At the PET-OMAD-S (machine-learned potential) level, Hf2TiAlC4 (Pmmm) shows a compression modulus of 230 GPa.
According to PET-OMat-S (machine-learned potential), ScZr₂N₃ (P3̄m1, trigonal) has a compression modulus of 221 GPa.
At the PET-OMAD-S (machine-learned potential) level, AgIn2AsSe2 (I-4m2) shows a compression modulus of 52 GPa.
At the PET-MAD-S 1.6 (machine-learned potential) level, Ca4GaP (P4/mmm) shows a compression modulus of 35 GPa.
According to PET-MAD-S 1.6 (machine-learned potential), ordered Mg₀.₂Cd₀.₄Zn₀.₄Te (I4̄m2, tetragonal) has a compression modulus of 41 GPa.
According to SevenNet-l3i5 (machine-learned potential), Y₂SnN (R3̄m, rhombohedral) has a compression modulus of 104 GPa.
According to r2SCAN, Y6Al2N (Fm-3m) has a compression modulus of 65 GPa.
At the PBEsol level, PdTeO4 (C2/c) shows a compression modulus of 33 GPa.
At the PBEsol level, Y4HfZrN6 (C2/m) shows a compression modulus of 204 GPa.
According to PET-OMat-S (machine-learned potential), SrRhAs (P6₃/mmc, hexagonal) has a compression modulus of 67 GPa.
According to PBEsol, SrPbAlTaO₆ (F4̄3m, cubic) has a compression modulus of 186 GPa.
At the PET-OMAD-S (machine-learned potential) level, NaLiZrSe₃ (C2/m, monoclinic) shows a compression modulus of 39 GPa.
At the MACE-MPA-0 (machine-learned potential) level, NbNi₂ (P6/mmm, hexagonal) shows a compression modulus of 212 GPa.
According to PBEsol, Li2Ba2SbAs (P-6m2) has a compression modulus of 36 GPa.
According to PBEsol, Nb₄Ti₃Mo₂ (P3̄m1, trigonal) has a compression modulus of 175 GPa.
According to SevenNet-l3i5 (machine-learned potential), Al₅NAsP₂Sb (Cm, monoclinic) has a compression modulus of 74 GPa.
At the PBEsol level, W₇Cu (C2/m, monoclinic) shows a compression modulus of 299 GPa.
According to PBEsol, Ga₄B₂As₃Sb₃ (P3m1, trigonal) has a compression modulus of 66 GPa.
According to MACE-MPA-0 (machine-learned potential), ordered Ga₀.₇₅Al₀.₂₅As₀.₇₅Sb₀.₂₅ (Amm2, orthorhombic) has a compression modulus of 58 GPa.
According to PBEsol, Be₄SeO₃ (P4̄3m, cubic) has a compression modulus of 154 GPa.
At the r2SCAN level, CoNi₅ (P6̄2m, hexagonal) shows a compression modulus of 225 GPa.
According to PET-OMAD-S+D3(BJ) (machine-learned potential), In2Sb2S3Se3 (R3m) has a compression modulus of 48 GPa.
At the PET-MAD-S 1.6 (machine-learned potential) level, CsK5Bi2 (P3m1) shows a compression modulus of 11 GPa.
At the PET-OMAD-S (machine-learned potential) level, Cu3Au-type TiIr₃ shows a compression modulus of 295 GPa.
At the PET-OMat-S (machine-learned potential) level, CuInBi (P6₃mc, hexagonal) shows a compression modulus of 51 GPa.
When CdSnO3 (phase not stated) is measured, the bulk modulus is 185 GPa. At the PBEsol level, CdSnO3 (R-3c) shows a compression modulus of 171 GPa.
According to PBEsol, Sr2MgP2 (Cmc21) has a compression modulus of 47 GPa.
According to PBEsol, AgInGe2O6 (R3) has a compression modulus of 166 GPa.
According to SevenNet-l3i5 (machine-learned potential), NbPt₄ (I4/m, tetragonal) has a compression modulus of 248 GPa.
At the HISS+SOC level, HgCd₂S₂Se (R3m, rhombohedral) shows a compression modulus of 62 GPa.
According to SevenNet-l3i5 (machine-learned potential), NiAg3In2 (P2/m) has a compression modulus of 92 GPa.
At the r2SCAN level, Hf6Nb2MoIn3 (Cmmm) shows a compression modulus of 121 GPa.